Computed values

Compound & Space group & Case & Functional & Remark & Result \\
\hline
gaseous GeOBr⁻ & - & singlet, anion of: bromooxogermanium & ωB97X-D3(BJ) & - & Ge-O internuclear distance 1.656 Å; Ge-Br internuclear distance 2.610 Å; angle subtended at Ge by Br and O 107 ° \\
clean RuAl(110) & - & Hf atom (bonded to 4 I, and to 2 Ru and 2 Al of the surface) of intact adsorbed HfI4, adsorption density 1.00 nm⁻² & r2SCAN ΔSCF on r2SCAN+rVV10 geometries & its lab check passed, but had no case like this; partly dissociated, with a bond stretched by over 18%; its calibration, in a metal, may not carry over; less sure for a transition metal in a compound & binding energy of the Hf 4f7/2 photoemission line (zero at the Fermi level, calibrated using one measured line) 15.40 eV \\
gas-phase reaction Rh(thd)3 + NH3 → Rh(NH2)(thd)2 + Hthd & - & thd: 2,2,6,6-tetramethyl-3,5-heptanedionato & ωB97M-V//PBE0-D3(BJ) & not checked against measurements; the saddle lies below the separated products; a lower saddle may have been missed; the barrier from the reactants' complex may be much higher & single-step enthalpy barrier at 298 K from separated reactants 110.9 kJ/mol; one-step free-energy barrier at T = 298 K and p = 1 bar, measured from the isolated reactants 153 kJ/mol; one-step free-energy barrier at T = 500 K and p = 1 bar, measured from the isolated reactants 184 kJ/mol; one-step free-energy barrier at T = 700 K and p = 1 bar, measured from the isolated reactants 214 kJ/mol \\
HfO2 & Pca21 & Al on Hf's site, in the growth that favours it most, with chemical potentials relative to the elements of -6.62 eV for Al and -9.15 eV for Hf & r2SCAN with HSE06 band edges & not checked against measurements & formation energy in the +1 charge state with the Fermi level at the valence band maximum 1.58 eV; formation energy in the 0 charge state with the Fermi level at the valence band maximum 2.76 eV; formation energy in the -1 charge state with the Fermi level at the valence band maximum 3.81 eV; formation energy ΔEf with the Fermi level at the center of the bandgap 0.77 eV \\
a-Si₃N₄ surface bearing 4.3 NH₂ groups and 4.3 NH groups per nm² & - & hexamethyldisilazane adsorbed, at a gas pressure of 10 Pa, in a 1.16 nm² simulation cell & transition-state theory on rev-vdW-DF2//r2SCAN+rVV10 & not checked against measurements; one patch of a glass that a learned potential made; the slab has a lower form & log10 of the equilibrium fractional coverage of the molecular (non-dissociated) precursor state at 250 °C, ignoring its reactions -7.8 \\
the gas-phase dissociation CuCl(N2) → CuCl + N2 & - & - & r2SCAN-D4//ωB97X-D3(BJ) & not checked against measurements & bond cleavage energy at 0 K 1.45 eV \\
(336̄1)[11̄00] symmetric tilt grain boundary in hcp Ru & - & - & r²SCAN & may depend on the cell's size & r_max of interstitial sites (site centre to nearest nucleus) 2.27 Å \\
Si₀.₅Ge₀.₅(100)-(2×1), with one H on each dimer atom, after adsorbing 1.6 HF per nm² & - & 1.23 nm² slab cell & r2SCAN+rVV10 & a rebuilt layer, which a real surface needn't reach; one random arrangement of the alloy & pre-modification mean Bader charge of surface Si that becomes bonded to 2 added F 0.86 e; mean atoms-in-molecules (AIM) Bader charge after the modification for surface Si having 2 added F in its coordination shell 1.65 e; initial average length of the back bonds to germanium and silicon left intact by the modification, for surface silicon that binds 2 of the introduced fluorine atoms 2.369 Å; ⟨d⟩ after modification (intact back bonds to Ge and Si, surface Si with 2 added F) 2.355 Å \\